[r²SCAN] orthorhombic CoSi (cobalt monosilicide) (space group Pnma), (100) facet, 10.6 Å thick layer: magnetization M = 0.47 μB per atom